We ran PET-OMat-S (machine-learned potential) on Ca₄HfN₄ in P1̄, #2 ((100) in-plane biaxial strain of +1%) and found that its E(ε) − E(0) is 1.634 meV per atom and its average in-plane normal stress (+ tensile, − compressive) is 1.553 GPa.
We ran DFT (PBEsol) on Zr2TlC in P63/mmc (+3% biaxial strain in the (11-20) plane, other dimensions held) (remark: doubtful) and found that its E(ε) − E(0) is 27.52 meV per atom.
When AgCuO₄ in Imma, #74 (-1% strain applied along the [010] axis) is calculated with MACE-MPA-0 (machine-learned potential), the E(ε) − E(0) is 0.283 meV per atom and the uniaxial stress (tension positive) is -0.629 GPa.
We ran rigid-ion Morse (force field) on pseudobrookite MgTi₂O₅ ((001) in-plane biaxial strain of +0.5%) and found that its E(ε) − E(0) is 0.619 meV per atom and its average in-plane normal stress (+ tensile, − compressive) is 1.689 GPa.
When ordered In₀.₅Ga₀.₂₅Al₀.₂₅N in Cm, #8 (-1% strain applied along the [100] axis) is calculated with DFT (PBE), the E(ε) − E(0) is 0.893 meV per atom and the uniaxial stress (tension positive) is -2.015 GPa.
When Si₂CGe in P3m1, #156 (-1.5% strain applied along the [0001] axis) is calculated with CHGNet 0.3.0 (machine-learned potential) (remark: doubtful: it relaxed to a cell whose proportions differ from the given one's by over 8%), the E(ε) − E(0) is 1.248 meV per atom and the uniaxial stress (tension positive) is -1.657 GPa.
We ran MACE-MPA-0 (machine-learned potential) on BaZnOS in Cmcm, #63 (-1% strain applied along the [100] axis) and found that its E(ε) − E(0) is 0.569 meV per atom and its uniaxial stress (tension positive) is -0.893 GPa.
When γ′-Fe₄C (+2.4% strain applied along the [110] axis) is calculated with PET-OMat-S (machine-learned potential), the E(ε) − E(0) is 1.818 meV per atom and the uniaxial stress (tension positive) is 2.194 GPa.
We ran r2SCAN+D3(BJ) on KLiSe in P4/nmm (+0.8% uniaxial strain along [100]) and found that its E(ε) − E(0) is 0.231 meV per atom and its uniaxial stress (tension positive) is 0.388 GPa.
We ran PET-OMAD-S (machine-learned potential) on MgS2 in R-3m (+3% shear strain between [0001] and [1-100]) and found that its E(ε) − E(0) is 1.451 meV per atom and its stress in shear is 0.774 GPa.
When IrPtNi₂Si₄ in Pm, #6 (-0.5% strain applied along the [001] axis) is calculated with MACE-MPA-0 (machine-learned potential), the E(ε) − E(0) is 0.146 meV per atom and the uniaxial stress (tension positive) is -0.673 GPa.
We ran rigid-ion Morse (force field) on ordered Li₄Si₀.₅Ge₀.₅O₄ in Amm2, #38 (-0.5% strain applied along the [010] axis) and found that its E(ε) − E(0) is 0.088 meV per atom and its uniaxial stress (tension positive) is -0.592 GPa.
When ordered RuGe₀.₇₅Si₀.₂₅ in R3, #146 ((112̄0) in-plane biaxial strain of +1%) is calculated with PET-MAD-S 1.6 (machine-learned potential), the E(ε) − E(0) is 2.481 meV per atom and the average in-plane normal stress (+ tensile, − compressive) is 2.826 GPa.
When GeSi₂N₄ in Cc, #9 (+1.6% axial strain along [100] at fixed cross-section) is calculated with DFT (PBE) (remark: doubtful), the E(ε) − E(0) is 2.618 meV per atom.
We ran AM05 on ordered CdS₀.₄Se₀.₂Te₀.₄ in I4̄m2, #119 (-2.4% strain applied along the [001] axis) and found that its E(ε) − E(0) is 1.348 meV per atom and its uniaxial stress (tension positive) is -0.547 GPa.
When zinc-blende GaAs in F-43m (+1% uniaxial strain along [111]) is calculated with DFT (PBE), the E(ε) − E(0) is 0.853 meV per atom and the uniaxial stress (tension positive) is 1.165 GPa.
We ran DFT (PBE) on Pb₃Zr₂TiO₉ in Cm, #8 (+1.5% strain applied along the [001] axis) and found that its E(ε) − E(0) is 1.234 meV per atom and its uniaxial stress (tension positive) is 1.836 GPa.
We ran PET-MAD-S 1.6 (machine-learned potential) on Nb3WO8 in P2/m (-1% uniaxial strain along [010]) and found that its E(ε) − E(0) is 0.914 meV per atom and its uniaxial stress (tension positive) is -2.570 GPa.
When ZrMoN₂ in C2/m, #12 ((001) in-plane biaxial strain of +0.8%) is calculated with PET-MAD-S 1.6 (machine-learned potential), the E(ε) − E(0) is 1.695 meV per atom and the average in-plane normal stress (+ tensile, − compressive) is 2.928 GPa.
When ZrO2 in Pca21 (+2% biaxial strain in the (100) plane) is calculated with rigid-ion Morse (force field), the E(ε) − E(0) is 14.80 meV per atom and the average in-plane normal stress (+ tensile, − compressive) is 10.15 GPa.
When ordered Sn₀.₅Ge₀.₂₅Si₀.₂₅O₂ in Cmmm, #65 ((001) in-plane biaxial strain of +4.5%) is calculated with DFT (PBE), the E(ε) − E(0) is 37.88 meV per atom and the average in-plane normal stress (+ tensile, − compressive) is 11.21 GPa.
When ordered Sn₁.₅Ge₀.₅C in I4̄m2, #119 (-1% strain applied along the [110] axis) is calculated with PET-OMAD-S (machine-learned potential), the E(ε) − E(0) is 0.549 meV per atom and the uniaxial stress (tension positive) is -0.904 GPa.
When cubic perovskite BaTiO₃ (strained +1.8% in shear between [110] and [001]) is calculated with CHGNet 0.3.0 (machine-learned potential), the E(ε) − E(0) is 1.234 meV per atom and the stress in shear is 1.687 GPa.
We ran r2SCAN meta-GGA on ordered Y₃In₀.₅Al₀.₅N₄ in C2/m, #12 (+0.75% strain applied along the [100] axis) and found that its E(ε) − E(0) is 0.748 meV per atom and its uniaxial stress (tension positive) is 2.354 GPa.
We ran EAM (force field) on Ta₆Mo in C2/m, #12 (+3% strain applied along the [010] axis) and found that its E(ε) − E(0) is 7.216 meV per atom and its uniaxial stress (tension positive) is 4.421 GPa.
We ran r2SCAN meta-GGA on YInN2 in P21/m (+3% biaxial strain in the (010) plane) (remark: doubtful) and found that its E(ε) − E(0) is 22.13 meV per atom.
When Mo₃C₂P in R32, #155 ((0001) in-plane biaxial strain of +1%) is calculated with PET-OMat-S (machine-learned potential), the E(ε) − E(0) is 3.354 meV per atom and the average in-plane normal stress (+ tensile, − compressive) is 4.423 GPa.
When wolframite-type MgWO₄ in P2/c, #13 ((010) in-plane biaxial strain of -1%) is calculated with DFT (PBEsol), the E(ε) − E(0) is 2.053 meV per atom and the average in-plane normal stress (+ tensile, − compressive) is -2.737 GPa.
We ran r2SCAN+rVV10 on PbSi₃C₃Sn in P3m1, #156 ((0001) in-plane biaxial strain of -0.8%) and found that its E(ε) − E(0) is 2.640 meV per atom and its average in-plane normal stress (+ tensile, − compressive) is -3.460 GPa.
When Ge₃SiC in R3m, #160 (-1% strain applied along the [0001] axis) is calculated with PET-OMat-S (machine-learned potential), the E(ε) − E(0) is 1.081 meV per atom and the uniaxial stress (tension positive) is -1.857 GPa.
We ran DFT (PBE) on TiSi₂C₃ in I4̄m2, #119 ((001) in-plane biaxial strain of -1%) and found that its E(ε) − E(0) is 2.435 meV per atom and its average in-plane normal stress (+ tensile, − compressive) is -3.468 GPa.
When SnSi2O6 in C2 (+5.4% shear strain between [001] and [010]) is calculated with DFT (PBEsol), the E(ε) − E(0) is 2.845 meV per atom and the stress in shear is 1.228 GPa.